crystal	case	functional	remark	piezoelectric modulus e33 [C/m2]	piezoelectric modulus e31 [C/m2]	piezoelectric modulus e32 [C/m2]	piezoelectric modulus e15 [C/m2]	piezoelectric modulus e24 [C/m2]
polar orthorhombic ZrO₂ (space group 29) with a cation-site Ce fraction of 3.12%	mechanically free, single Zr₃₁CeO₆₄ SQS, monodomain, long axis as 1, polarization as 3, sign of P taken from the fluorite reference	PBEsol	not checked against measurements	-1.62	-1.54	-1.81	-0.24	0.78